DFT results

formula, space group, case, functional, remark, result, measured
hexagonal Hf2ZrVN4, P-6m2, -, PET-MAD-S 1.6 (machine-learned potential), -, bulk modulus 255 GPa, -
cubic HfAuPtZn, F-43m, -, GGA-PBEsol, without LO-TO splitting, top optical phonon 141 cm-1, -
monoclinic La4N2S3, C2/c, +1.5% uniaxial strain along [010], r²SCAN, -, "energy relative to the unstrained cell 1.733 meV/atom; uniaxial stress, positive in tension 1.532 GPa", -
CdO, I4/m, +2.4% uniaxial strain along [100], DD-r²SCANH, -, calculated smallest direct gap 2.120 eV, "CdO (Fm-3m): smallest direct gap = 2.26 eV (polycrystal, optical, degenerate n-type, annealed at 900 C, Burstein-shifted, photocurrent spectroscopy)"